Task: estimate the DFT-r2SCAN result for the dilute limit of Pb doping in N4ZnZr8 (I4/m).
Answer: Pb solution energy E_sol -1.34 eV, Pb solution enthalpy at saturation -0.64 eV and ΔV per Pb atom 4.3 Å^3